[r2SCAN] TiSn9O20 (C2/m, #12), (11-1) slab, 5 O termination above 5 Sn and, on the other side, 5 O termination above TiSn4: mean E_surf = 1.39 J/m², azimuthally averaged mean surface stress (tensile > 0) = 1.7 N/m
[r2SCAN] CeHf7O16 (P1, #1), (010) slab, half a layer of O termination above O and 2 O and, on the other side, half a layer of O termination above 2 O: mean E_surf = 1.27 J/m², azimuthally averaged mean surface stress (tensile > 0) = 3.6 N/m
[r2SCAN] YCuAgIn (F-43m, #216), (100) slab, half a layer of CuAg termination above YIn: mean E_surf = 1.29 J/m², azimuthally averaged mean surface stress (tensile > 0) = 1.1 N/m
[r2SCAN] CsV2OS2 (P4/mmm, #123), (101) slab, S termination above CsV and, on the other side, VO termination above S: mean E_surf = 0.79 J/m², azimuthally averaged mean surface stress (tensile > 0) = 1.2 N/m
[r2SCAN] Ba9Nb10O30 (P-1, #2), (010) slab, O termination above NbO2 and, on the other side, NbO2 termination above BaO, NbO2, BaO, NbO2, BaO, NbO2, BaO, NbO2, BaO, NbO2, BaO, NbO2 and BaO: mean E_surf = 1.35 J/m², azimuthally averaged mean surface stress (tensile > 0) = -0.5 N/m
[r2SCAN] NdRhSi3 (I4mm, #107), (101) slab, Nd termination above Si and, on the other side, Si termination above Si and Rh: mean E_surf = 1.42 J/m², azimuthally averaged mean surface stress (tensile > 0) = 1.4 N/m
[r2SCAN] LaSn2 (Cmmm, #65), (001) slab, La2Sn termination above 3 Sn and, on the other side, 3 Sn termination above La2Sn: mean E_surf = 1.03 J/m², azimuthally averaged mean surface stress (tensile > 0) = 0.8 N/m
[r2SCAN+rVV10] BaCu2SnSeS3 (P1, #1), (1-10) slab, Cu termination above SeS and, on the other side, Cu termination above 2 S: mean E_surf = 0.42 J/m², azimuthally averaged mean surface stress (tensile > 0) = 0.6 N/m
[r2SCAN] MgNiGe (Pnma, #62), (100) slab, Ni termination above Ge and, on the other side, 2 Mg termination above Ni: mean E_surf = 1.35 J/m², azimuthally averaged mean surface stress (tensile > 0) = 1.5 N/m
[r2SCAN+rVV10] BaS3 (P21212, #18), (111) slab, S termination above BaS and, on the other side, S termination above Ba: mean E_surf = 0.41 J/m², azimuthally averaged mean surface stress (tensile > 0) = 0.2 N/m
[r2SCAN] Mg4PdPt2Ag (R-3m, #166), (10-11) slab, Mg termination above Pt, Mg and Pd and, on the other side, Ag termination above Mg: mean E_surf = 1.37 J/m², azimuthally averaged mean surface stress (tensile > 0) = 1.4 N/m
[r2SCAN] double perovskite Sr2YIrO6 (P21/c, #14), (001) slab, O termination above 2 Sr and, on the other side, 2 O termination above YIr: mean E_surf = 1.23 J/m², azimuthally averaged mean surface stress (tensile > 0) = 0.3 N/m
[r2SCAN] Tb4PtGa12 (Im-3m), (110) surface, ending in half a plane of Ga over 2 Ga and Tb2Ga2 and, on the other side, ending in half a plane of Ga over Tb2PtGa2: mean E_surf = 1.22 J/m², azimuthally averaged mean surface stress (tensile > 0) = 1.0 N/m
[r2SCAN] Zr5AlSn3 (P63/mcm), (10-11) surface, ending in Sn over Zr and, on the other side, ending in Zr over Al: mean E_surf = 1.76 J/m², azimuthally averaged mean surface stress (tensile > 0) = 1.5 N/m
[r2SCAN] cubic Ni4N, (100) slab, Ni2N termination above 2 Ni and, on the other side, 2 Ni termination above Ni2N: mean E_surf = 1.71 J/m², azimuthally averaged mean surface stress (tensile > 0) = 3.1 N/m
[r2SCAN] Tm3Ni6Al2 (Im-3m, #229), (100) slab, 4 Ni termination above Tm and, on the other side, Tm4Ni4 termination above 4 Ni: mean E_surf = 1.81 J/m², azimuthally averaged mean surface stress (tensile > 0) = 0.9 N/m